Simulation summary

At the DFT-PBEsol level, a single W adatom at a type-A step edge (square microfacet) of Pt(111) (remark: the same calculation in r2SCAN+rVV10 missed its lab check on metal adatoms; the adatom is metastable, as it's lower once it enters or rearranges the surface) shows an E_ads(step foot) relative to the gas-phase atom (negative = exothermic) of -8.642 eV. According to DFT-r2SCAN, a Zr atom (bonded to 5 O at 2.03 to 2.39 Å and 1 Ti at 3.63 Å; 2.7 Å into the orthorhombic Hf0.5Zr0.5O2 from the electrode's outer plane that the polarization points towards) in a stack of orthorhombic Hf₀.₅Zr₀.₅O₂ slab between the (111) surfaces of two TiN electrodes (remark: one small model of the interface; the stack's own moments are left out) has a Zr Bader charge (ground state) of 1.75 e and a number of screening electrons drawn onto the core-hole atom in states within roughly 1 eV of the Fermi energy of 0.93. At the binary-encounter-Bethe (BEB) theory on Hartree-Fock orbitals with an ωB97M-V threshold level, gaseous SOCl2 (name: thionyl chloride) (remark: not checked against measurements) shows a total cross section for ionization by electron impact at 100 eV of 9.56 Å², a total cross section for ionization by electron impact at 200 eV of 7.70 Å², a total cross section for ionization by electron impact at 500 eV of 4.55 Å² and a total cross section for ionization by electron impact at 1000 eV of 2.76 Å². According to PBEsol on r²SCAN+rVV10 geometries, (Sc, Ta) co-doped rutile TiO₂ with 1 Sc and 1 Ta on Ti sites in 8 formula units (space group Cm, lowest-energy configuration sampled, fully relaxed at zero pressure, a ≤ b in the parent rutile frame) (remark: not checked against measurements; functionals give different space groups) has an a-axis Born effective charge averaged over the Ti atoms of 6.04 e, a site-averaged b-axis Born effective charge of titanium of 6.04 e, a mean Born effective charge Z*cc of Ti of 7.08 e, an a-axis Born effective charge averaged over the Sc atoms of 4.38 e, a site-averaged b-axis Born effective charge of scandium of 4.38 e and a mean Born effective charge Z*cc of Sc of 5.44 e. At the r²SCAN+rVV10//rev-vdW-DF2 level, CCH₂CHCH(O)CHC* dissociation into CHCH(O)CHC* and CH₂C* on Ru(0001) (remark: not checked against measurements) shows an energy of reaction with all species adsorbed separately of -0.10 eV. According to DFT-r2SCAN, an extra Na atom in hydrogenated amorphous silicon, with 10% H (charge +1, mean over cells) (remark: not checked against measurements; a learned potential made the glass; a saddle is unconfirmed) has a migration barrier over 10 Å from the lowest-energy site of 1.95 eV. According to transition-state theory with Eckart tunneling on PBE0-D3(BJ)//ωB97X-D3(BJ), the gas-phase oxidative addition Ir(acac)(cod) + HCl → IrH(acac)(cod)Cl (acac: acetylacetonate, cod: 1,5-cyclooctadiene) (remark: the same calculation in ωB97M-V missed its lab check on rates; may be far slower at low pressure) has a log10 k_HPL at 100 °C (k in cm³/molecule/s) of -17.2, a log10 k_HPL at 200 °C (k in cm³/molecule/s) of -16.4, a log10 k_HPL at 300 °C (k in cm³/molecule/s) of -15.9 and a log10 k_HPL at 400 °C (k in cm³/molecule/s) of -15.5. At the r²SCAN ΔSCF on r²SCAN+rVV10 geometries level, a surface Si atom (bonded to 3 N, and to F of the adsorbate; 1.5 Å below the adsorbate-free surface's top heavy atom) beside reacted F2 (split into FH2N (with NH2 from the slab, with no bond to the surface) and F (on Si)) on (0001) surface of β-Si₃N₄ with NH₂ and NH coverages of 6.0 and 6.0 nm⁻² (adsorbate coverage of 0.67 per nm²) (remark: its lab check passed, but had no case like this; other products may be lower) shows a binding energy Eb of the silicon 2p3/2 level with respect to the vacuum level of the surface without adsorbates (calibrated to one measured line) of 105.41 eV, a ΔBE(Si 2p3/2) vs. the substrate peak of 0.74 eV, a Si 2p3/2 XPS shift due to initial-state effects, measured from the substrate's own peak of 0.36 eV and a final-state term of ΔEB(Si 2p3/2) relative to the substrate peak of 0.38 eV.